DFT results

DFT-LDA run on Mg3Sc2Ru in P4/mmm, Cd dopant on a Mg site (next to 12 Mg), 1 out of 27 finished: density of states within about 0.4 eV of the Fermi level = 0.478 states/eV per atom
r²SCAN+rVV10 run on RuCoGa2 in Fm-3m, neutral missing Ga atom, simulation box of 32 atoms finished: density of states within about 0.4 eV of the Fermi level = 0.768 states/eV per atom
mTASK run on ScBiO4 in Cmmm finished: computed band gap = 1.59 eV
r²SCAN+rVV10 run on ordered PbSe0.5Te0.5 in P4/nmm (remark: doubtful: it includes the strain energy of another functional's geometry) finished: formation energy = -0.57 eV per atom
MS0 run on PdNi2Al3 (110) surface in P4/mmm, 8.2 Å thick finished: work function = 4.79 eV
DFT (PBEsol) run on Ca5P3H in P63/mcm, neutral native Ca interstitial, 36-atom host supercell, chemical potentials taken from the elemental phases finished: formation energy = 3.06 eV
r2SCAN meta-GGA run on Ca2Cu3NiAs4 in P-4m2 finished: volume = 17.3 Å³ per atom
HSE06 hybrid DFT run on CaCl2-type PtO2 (110) surface, 12.7 Å thick (remark: doubtful: it includes the strain energy of another functional's geometry) finished: surface energy = 1.73 J/m²
HSE06 hybrid DFT run on ScCoZn in P31m, neutral Co on the Zn site, 27-atom host supercell, chemical potentials taken from the elemental phases (remark: doubtful: it includes the strain energy of another functional's geometry) finished: formation energy = -4.99 eV
r²SCAN+SOC run on ScAuGa in P-6m2, Si dopant on a Ga site, 1 out of 12 (remark: doubtful) finished: density of states within about 0.4 eV of the Fermi level = 0.446 states/eV per atom
PET-MAD-S 1.6 (machine-learned potential) run on Ge2Sn4S4TeSe in Cm finished: formation energy = -0.30 eV per atom
rev-vdW-DF2 run on Rh4Ni in I4/m (remark: doubtful: it includes the strain energy of another functional's geometry) finished: formation energy = 0.02 eV per atom
r2SCAN meta-GGA run on SrPdIn (001) surface in Pnma, 4.2 Å thick finished: mean distance to the nearest neighbour = 2.805 Å, distance between the film's outermost nuclei = 3.206 Å, shortest distance between two atoms = 2.695 Å
DFT (PBEsol) run on Sr2Ca2S3O in Imm2 finished: hole mass (harmonic mean over directions) = 0.775 m_e, highest zone-centre vibration of the computed cell = 317.1 cm⁻¹
PET-MAD-S 1.6 (machine-learned potential) run on Sc3AsS2 in P-3m1 finished: formation energy = -1.96 eV per atom
r²SCAN+rVV10 run on NaScS2 (11-20) surface in R-3m, 5.6 Å thick finished: ionization potential = 4.94 eV